Simulation summary

TlNiGaF6 [No. 149] was studied in LDA, where its highest spin moment of any atom equals 1.657 μB.
Within BEEF-vdW, La8GeSe7 [No. 139] is found to have a near-Fermi-level density of states (DOS, window half-width ≈ 0.4 eV) of 0.650 states/eV per atom.
Within mBEEF, Au substituting for Pd in BaPd2Al3 [Cmcm] (1 in 8) (remark: doubtful: it includes the strain energy of another functional's geometry) is found to have a ΔE_sub of 0.44 eV.
Ba6Mg6AsP5H6 [No. 157] was studied in vdW-DF-cx (remark: doubtful: it includes the strain energy of another functional's geometry), where its mixing energy relative to BaMgAsH and BaMgPH in the P3m1 structure equals 0.435 meV per atom.
Within r²SCAN, a neutral Cs vacancy in Cs2TcCl4I2 [I4/mmm] (36-atom cell) is found to have a mean outward displacement of first-shell atoms from the defect site of -0.043 Å and a largest displacement of a host atom of 0.169 Å.
Sc6BiO12(10-11) surface [No. 148] (thickness t = 11.9 Å) was studied in r²SCAN, where its average distance from each atom to its closest neighbor equals 2.032 Å, its film thickness t from the outermost nuclear positions equals 10.93 Å and its shortest interatomic contact equals 1.957 Å.
Within HSE06+D3, a 2D sheet of Hf2ZrS4Se2 [No. 5] (layer count 2) is found to have a cleavage energy of 0.25 J m-2.
Within HISS, In2CuGa [No. 123] is found to have a calculated energy gap of 0.00 eV.
Within rev-vdW-DF2, a neutral Ir monovacancy (V_{Ir}) (site 1 of 2) in Ir3B2 [No. 43] (periodic cell with 30 atoms) is found to have a near-Fermi-level density of states (DOS, window half-width ≈ 0.4 eV) of 0.542 states/eV per atom.
Within MGGAC, Ba4Mg4Al3Ga [No. 107] is found to have a near-Fermi-level density of states (DOS, window half-width ≈ 0.4 eV) of 0.655 states/eV per atom.
A (001) film of MoPt6Ni5 (about 11 Å thick ({110} on the underlying tetragonal axes), with Pd for the outermost Ni) was studied in LDA, where its magnetic moment equals 0.12 Bohr magnetons per atom.
The (11-20) surface of Zr3NbN4 [R-3m] (6.4 Å film) was studied in PET-OMat-S (machine-learned potential), where its surface formation energy equals 2.22 J m-2.
A neutral Sc monovacancy (V_{Sc}) in ScRh4Ga3 [No. 166] (32-atom simulation cell, with respect to the elemental phases) was studied in r2SCAN+SOC (remark: doubtful: it includes the strain energy of another functional's geometry), where its defect formation enthalpy ΔHf equals 2.79 eV.
The (100) surface of SrAu2Al2 [P4/nmm] (6.7 Å film) was studied in N12 (remark: doubtful), where its near-Fermi-level density of states (DOS, window half-width ≈ 0.2 eV) equals 0.508 states/eV per atom.
Within LDA+U, CuSn2GaO4 [No. 12] is found to have a calculated max. energy gap near EF of 1.103 eV and a calculated energy gap between occupied and unoccupied states of 1.103 eV.
Ge substituting for B in LiCa4B3N6 [Im-3m] (1 in 6) was studied in B1WC, where its calculated max. energy gap near EF equals 1.425 eV, its calculated energy gap between occupied and unoccupied states equals 1.425 eV, its total spin moment per cell equals 1 μB and its highest spin moment of any atom equals 0.200 μB.
Within r²SCAN, ZrRu2Si2(100) surface [No. 139] (thickness t = 6.1 Å) is found to have an average distance from each atom to its closest neighbor of 2.448 Å, a film thickness t from the outermost nuclear positions of 4.218 Å and a shortest interatomic contact of 2.291 Å.
TiRhCuAl [No. 216] was studied in OFR2, where its near-Fermi-level density of states (DOS, window half-width ≈ 0.4 eV) equals 0.676 states/eV per atom.
Within r²SCAN, ZrFe4SiGe [No. 65] (remark: doubtful) is found to have an E_form of -0.31 eV atom⁻¹.
Ti incorporated on the vanadium sublattice (Ti_{V}) in TaVPd6 [No. 123] (on 1 of 4 sublattice sites) was studied in SOGGA, where its near-Fermi-level density of states (DOS, window half-width ≈ 0.4 eV) equals 0.753 states/eV per atom, its total spin moment per cell equals 7.774 μB and its highest spin moment of any atom equals 2.057 μB.
Within PET-OMAD-S (machine-learned potential), ZrNb2Pt [No. 40] is found to have a mean atomic volume of 17.7 Å3/atom.
Within r2SCAN+SOC, Ca2Pd2Au3 [C2/m] is found to have an E_form of -0.69 eV atom⁻¹.
Within rSCAN, a neutral Pt monovacancy (V_{Pt}) in HfFe4Pt [No. 216] (periodic cell with 24 atoms) (remark: doubtful) is found to have a total spin moment per cell of 38.15 μB.
Within LDA, TlSe-type InGaTe2(100) surface [No. 140] (thickness t = 12.4 Å) is found to have an E_vac − E_VBM of 5.19 eV.
RhPt2Ga2 [P-3m1] was studied in PET-OMat-S (machine-learned potential), where its softest optical mode frequency at q = 0 (negative if unstable) equals 90.32 cm-1.
Within HISS, Pt3Bi4Te2(10-10) surface [No. 157] (thickness t = 6.1 Å) is found to have a near-Fermi-level density of states (DOS, window half-width ≈ 0.2 eV) of 0.400 states/eV per atom.
TaMo2C(11-20) surface [No. 194] (thickness t = 7.5 Å) was studied in HSE03, where its work function equals 3.85 eV.
O incorporated on the F sublattice (O_{F}) in Rb2NaHgF6 [No. 225] (on 1 of 24 sublattice sites) was studied in r²SCAN (remark: doubtful: the cells may differ in a second way, such as a distortion that only some of them made, so their differences needn't come from the stated change), where its near-Fermi-level density of states (DOS, window half-width ≈ 0.4 eV) equals 0.502 states/eV per atom.
Within r²SCAN, a neutral Sn monovacancy (V_{Sn}) in SnGeSi2Se8 [No. 5] (periodic cell with 48 atoms) is found to have a total spin moment per cell of 2 μB and a highest spin moment of any atom of 0.383 μB.
Within LDA, a neutral S vacancy (site 5 of 7) in Mo4S7Se [P3m1] (36-atom cell, from the pure elements) (remark: doubtful: it includes the strain energy of another functional's geometry) is found to have a defect formation enthalpy ΔHf of 3.58 eV.
Nb5WSn2 [No. 115] was studied in WC, where its near-Fermi-level density of states (DOS, window half-width ≈ 0.4 eV) equals 1.003 states/eV per atom.
Zr incorporated on the Ca sublattice (Zr_{Ca}) in scheelite-type calcium molybdate (on 1 of 4 sublattice sites) was studied in r2SCAN+rVV10, where its total spin moment per cell equals 2 μB.